DFT results

A surface Ta atom (bonded to 5 N, and to Cl of the adsorbate; 0.6 Å below the adsorbate-free surface's top heavy atom; one of 4 alike) beside reacted SnCl4 (split into Cl2Sn (on Ta) and 2 × Cl (on Ta)) on clean, distorted cubic TaN(100) surface (coverage 0.65 per nm²) was studied in RPBE ΔSCF on r2SCAN+rVV10 geometries (remark: its lab check passed, but had no case like this; the thin slab distorts; the surface is metastable, as it has a lower form; the slab is probably too thin, so it may be 0.4 eV off; other products may be lower), where its core-level Ta 4f7/2 binding-energy shift (relative to the substrate's own line) equals -0.01 eV.